DFT results

| Crystal | Space group | Functional | Remark | Formation energy referenced to the R-3m phases of SrCu and SrPd [meV/atom] |
|---|---|---|---|---|
| Sr4Cu3Pd | #6 | DFT (LDA) | doubtful: it includes the strain energy of another functional's geometry | -36.98 |